Crystal & Space group & Theory & Calculated least direct gap [eV] & Calculated band gap with spin-orbit coupling [eV] & Calculated least direct gap with spin-orbit coupling [eV] \\
\hline
CsPb(BF₄)₃ & Cm & HSE & 8.54 & 7.26 & 7.26 \\